{"compound": "bare Cu(111)", "system": "C atom (in C4O4W; bonded to O and W; one of 2 alike) of the adsorbed product of the step W(CO)5* → W(CO)4* + CO* (earlier: W(CO)6 dissociates at its bond to CO), coverage 1.14 per nm²", "method": "RPBE ΔSCF on r2SCAN+rVV10 geometries", "remark": "its lab check passed, but had no case like this; the product may have lower forms", "BE(C 1s) relative to the Fermi edge with single-line experimental calibration [eV]": 285.33}
{"compound": "hydroxylated m-ZrO2(-111) slab with 4.5 bridge-bonded OH per nm² of surface", "system": "C atom (bonded to 3 H and S) of intact adsorbed MeSO3H, coverage 0.75 per nm²", "method": "r2SCAN ΔSCF on r2SCAN+rVV10 geometries", "remark": "its lab check passed, but had no case like this; at best metastable, as a reacted form is lower; a bond of the surface opens", "C 1s BE (vs. E_vac of the adsorbate-free surface, one-point calibration to experiment) [eV]": 290.47}